Computed values

At the r2SCAN level, an In atom (with a share of the trapped electrons; neighbours O at 2.08, 2.10 and 2.12 Å; nearest metal Zn at 2.56 Å; 5.11 Å from the defect) at interstitial H (charge -1; as a hydroxyl; nearest metals Zn at 2.6 Å, Zn at 2.7 Å, In at 2.7 Å, Ga at 3.0 Å and Zn at 3.2 Å) in amorphous InGaZnO_x (In/Ga/Zn molar ratio 2/1/2) (remark: a learned potential made the glass; it may ionize in a larger cell; metals trap two of the electrons, and in HSE06 such forms are almost never as stable as charge +1; includes a lasting rearrangement of the glass) shows a ns(defect) − ns(no defect) within the same atom's sphere of 0.15. According to PBEsol on r2SCAN geometries, the recoil ejection of F from the surface of initially clean Al(100) with 25.1 F atoms added per nm² (kick along the outward normal to the F atom, which has 2 F-Al bonds to the surface and is outermost, 1.27 nm² cell at 0 K) (remark: the same calculation in r2SCAN missed its lab check on differences between elements' cohesive energies) has an unrelaxed binding energy of F (cost of removal as a neutral atom, all atoms fixed) of 8.03 eV. According to PBEsol on HSE06 geometries, Fe on Ga's site next to Sn on Ga's site in wurtzite GaN (space group P63mc) (charge 0, spin 2, about Cs symmetry, nucleus: Ga with 4 N at 1.91 to 1.98 Å, 3.27 Å from the atom with the most spin, mean of 2 alike) (remark: the isotropic part lacks core polarization) has a Fermi contact term for ⁶⁹Ga of 8.07 MHz and an axial hyperfine coupling constant b of ⁶⁹Ga (with A∥ = a + 2b) of 0.75 MHz. According to rev-vdW-DF2//r2SCAN+rVV10, the reaction Hf* + 4 F* + 2 H2(g) → Hf vacancy + HfH2F2(g) + 2 HF(g) at a top Hf atom (originally bonded to 6 F) on (-111) facet of HfF4 (1.78 nm² cell) (remark: r2SCAN+rVV10 missed its lab check on which materials etch) has a ΔE_overall per atom removed of 6.73 eV. According to ωB97M-V/SMD//B3LYP-D4, the cleavage of the Ge–Ge bond in the Ge cluster model Ge(OH)3-GeH3 by aqueous NH2O⁻ (3 further explicit waters, etchant at 1 mol/L, associative path) (remark: this method missed its lab check) has an electronic energy of the reactant complex relative to the isolated reactants of -71.5 kJ mol⁻¹, an electronic energy of TS1 (Ge–O bond formation) relative to the isolated reactants of -55.2 kJ mol⁻¹, an electronic energy of INT1 (adduct) relative to the isolated reactants of -73.8 kJ mol⁻¹, a relative electronic energy of TS2 (Ge–Ge scission, separated reactants = 0) of 0.8 kJ mol⁻¹, an electronic energy of the second intermediate (bond cleaved, new group on the central atom) relative to the separated reactants of -8.8 kJ mol⁻¹ and a TS3 electronic energy (H transfer, vs. free reactants) of 26.0 kJ mol⁻¹. At the ωB97M-V/SMD//B3LYP-D4 level, the first intermediate in the aqueous cleavage of the Ti-N bond of TiF3-NHTi(OH)3 (a cluster model of the oxidised surface of a nitride of Ti) by HF with H3O⁺ (3 further explicit waters, etchant at 1 mol/L, its parts already together, a path on which the metal first binds the new group; at this point: with the bond whole and a new group other than water on the metal) shows a Ti–N(leaving group) Wiberg bond index of 0.44, a net atomic charge of the titanium centre from intrinsic atomic orbitals of 1.60 e, an intrinsic atomic orbital (IAO) charge of the departing nitrogen of -0.92 e and a Wiberg bond index (WBI) for the new Ti-O bond of 1.12. According to PBEsol, the band of the up-and-down vibration of H bonded to three Mo (mixed with the in-plane vibration of H bonded to three Mo; one mode per cell) at the reacting site after the step H2O → OH* + H* (H2O dissociates at a bond to H) on O-covered Mo(110) (2×1, 0.5 ML, threefold hollows) (1.1 nm² cell) (remark: not checked against measurements; the product may have lower forms) has an out-of-plane IR intensity per cell of 1.2 km/mol. At the HSE06 level, V_O in a-In-W-Zn-O (In:W:Zn = 3:1:2) (mean over 3 sites with 3 In + 1 Zn around the O site) (remark: a learned potential made the glass; not checked against measurements; the RPA puts such levels lower in energy; single trapped electrons weren't searched, and may be lower in hybrids; some of its traps are shallow in r2SCAN, and may ionise in a larger cell; at some sites another trap is over 1 eV lower) shows a trap depth Ec − Et (2+/0) of 0.28 eV and an EC − ε(+2/0) after any downhill hop in each charge state of 0.09 eV. According to r2SCAN, an O atom (bonded to 2 In and 2 Ga; 2.33 Å from the defect) at interstitial H (charge +1; as a hydroxyl; nearest metals Ga at 2.5 Å, In at 2.7 Å, In at 2.7 Å, Ga at 2.8 Å and In at 3.1 Å) in amorphous In-Ga-O with In:Ga = 1:1 (remark: such values missed their lab check; a learned potential made the glass) has a ¹⁷O C_Q of 2.60 MHz and a quadrupolar asymmetry parameter ηQ of 0.62. According to r2SCAN with half a core hole, an O atom (of a hydroxyl; neighbours Ga at 1.96 Å (which has 4 O), In at 2.20 Å (6 O), In at 2.49 Å (6 O); H at 0.982 Å; 0.98 Å from the defect) at interstitial H (charge +1; as a hydroxyl; nearest metals Zn at 2.4 Å, Ga at 2.5 Å, Ga at 2.6 Å, In at 2.8 Å and In at 3.0 Å) in amorphous InGaZnO4 of low density (4.75 g/cm³) (1 eV broadening, energy scale calibrated to ZnO's measured peak) (remark: not checked against measurements; a learned potential made the glass; includes a lasting rearrangement of the glass) has a σ_peak of the O K-edge absorption (single peak) of 1.39 Mb. At the r2SCAN level, the hcp Ru(0001) / CsCl-type OsAl(110) junction (listed from the bottom up, matched at 10:5 surface cells, strained by up to 2.4%, close-packed rows parallel) (remark: an idealized interface) shows a vertical spacing between the top Ru plane and the bottom OsAl plane of 2.23 Å, a nearest-neighbour Ru–Al distance from the lower Ru to the upper OsAl of 2.62 Å and a nearest-neighbour Ru–Os distance from the lower Ru to the upper OsAl of 2.56 Å. At the G0W0@ωB97X-D3(BJ)//ωB97X-D3(BJ) level, gaseous Zn(vinyl)2 (name: divinylzinc) (remark: not checked against measurements) shows an electron binding energy of occupied level 2, numbered downward from the highest with degenerate levels taken together of 10.1 eV, an electron binding energy of occupied level 3, numbered downward from the highest with degenerate levels taken together of 11.3 eV, an electron binding energy of occupied level 4, numbered downward from the highest with degenerate levels taken together of 13.7 eV, an electron binding energy of occupied level 5, numbered downward from the highest with degenerate levels taken together of 13.8 eV, an electron binding energy of occupied level 6, numbered downward from the highest with degenerate levels taken together of 15.2 eV and an electron binding energy of occupied level 7, numbered downward from the highest with degenerate levels taken together of 15.3 eV.